DFT results

[r2SCAN] Ta₄₈Ge₁₆N [P1, #1], non-spin-polarized: E_form = -0.32 eV atom⁻¹
[r2SCAN] AuCsSe₂ [P4/mbm, #127]: mass per unit volume = 6.15 g cm⁻³, decomposition energy ΔEd (compound minus competing phases) = -26 meV/atom, cohesive energy Ec = 3.02 eV atom⁻¹
[r2SCAN] NiPr₃ [Pnma, #62]: atomic volume = 29.6 Å3/atom
[HSE06] Al₅Sc₃O₁₂ [Ia3̄d, #230]: calculated min. direct gap = 5.87 eV
[r2SCAN] Zr5C3N2 [R-3m], neutral N vacancy, N-rich: formation enthalpy = 3.29 eV
[r2SCAN+rVV10] AuCd₈Hg₇Te₈Se₈ [P1, #1]: atomic volume = 31.2 Å3/atom
[r2SCAN, against HSE06's band edges] NiSi₆₄ [R3̄m, #166], cadmium substituting for silicon: acceptor charge transition level referenced to the VBM = 0.12 eV, depth of the defect's deepest level from the nearer band edge = 0.12 eV
[r2SCAN] In₂MgS₄ [P4₁22, #91]: E_form = -1.05 eV atom⁻¹
[RPBE] Sn₁₂In₁₇ [I4̄3m, #217], (110) slab (remark: relaxed again to a volume 8% larger than its try's): RPBE adsorption energy of O = 0.64 eV, *CO adsorption energy ΔE from RPBE = 0.00 eV, energy of adsorption of O minus that of CO using the Hammer–Hansen–Nørskov revised PBE (RPBE) functional = 0.64 eV
[RPBE] A15 AlMo₃, (100) slab: RPBE adsorption energy of O = -1.46 eV, RPBE adsorption energy of C = 1.40 eV, carbon adsorption energy minus oxygen adsorption energy calculated with the RPBE functional = 2.86 eV
[r2SCAN+rVV10] Hg4MnGa2Te8 [I-4m2]: atomic volume = 32.6 Å3/atom
[r2SCAN] Ba₃BO₇P [P6₃mc, #186]: atomic volume = 16.2 Å3/atom